{"formula": "GaSe", "case": "sheet, two layers, turned 180°, Se over a hollow", "xc": "rev-vdW-DF2", "ionization potential [eV]": 5.66}
{"formula": "BiSbTe3", "case": "two-dimensional crystal, double layer, interlayer rotation 180°, Te over a subsurface Te site", "xc": "DFT-LDA", "ionization potential [eV]": 5.07}
{"formula": "MoS2", "case": "sheet, two layers, parallel, S over a hollow", "xc": "rev-vdW-DF2", "remark": "doubtful", "ionization potential [eV]": 5.55}
{"formula": "SnSe2", "case": "sheet, two layers, parallel, Se over a deeper Se", "xc": "PBE+D3(BJ)", "ionization potential [eV]": 5.93}
{"formula": "LuTlPI", "case": "sheet, two layers, parallel, Tl over Lu", "xc": "HSE06 hybrid DFT", "remark": "doubtful: the run may have ended in a false, metastable or unconverged electronic or spin state", "ionization potential [eV]": 6.08}
{"formula": "tin disulfide", "case": "two-dimensional crystal, parallel bilayer, S-on-S stacking", "xc": "r2SCAN+rVV10", "ionization potential [eV]": 7.06}
{"formula": "Bi2Te2Se", "case": "two-dimensional crystal, parallel bilayer, Te-on-Te stacking", "xc": "PBE+D3(BJ)", "ionization potential [eV]": 5.15}
{"formula": "InGaSeTe", "case": "two-dimensional crystal, bilayer, 180° twist, Se on top of In", "xc": "DFT-LDA", "remark": "doubtful", "ionization potential [eV]": 4.80}
{"formula": "cadmium bromide", "case": "two-dimensional crystal, parallel-stacked bilayer with Br directly above non-interfacial Br", "xc": "PBE+D3(BJ)", "ionization potential [eV]": 7.19}
{"formula": "CdCl2", "case": "sheet", "xc": "PBEsol+D3", "ionization potential [eV]": 8.05}
{"formula": "molybdenum ditelluride", "case": "two-dimensional crystal, untwisted bilayer, Te facing a hollow of the other layer", "xc": "DFT-LDA", "remark": "doubtful", "ionization potential [eV]": 4.90}
{"formula": "SnSb2Se2Te2", "case": "two-dimensional crystal", "xc": "HSE06@PBE", "remark": "doubtful", "ionization potential [eV]": 4.97}
{"formula": "Sb2SSeTe", "case": "two-dimensional crystal, bilayer, 180° twist, Te on top of Sb", "xc": "PBE+D3(BJ)", "remark": "doubtful", "ionization potential [eV]": 5.82}
{"formula": "BiSbSe2Te", "case": "sheet, two layers, turned 180°, Se over Te", "xc": "DFT-LDA", "ionization potential [eV]": 5.56}
{"formula": "GeBrI", "case": "two-dimensional crystal, two monolayers stacked with a 180° twist, iodine above iodine", "xc": "rev-vdW-DF2", "remark": "doubtful", "ionization potential [eV]": 6.61}
{"formula": "Bi2Se3", "case": "sheet", "xc": "TPSS", "ionization potential [eV]": 6.01}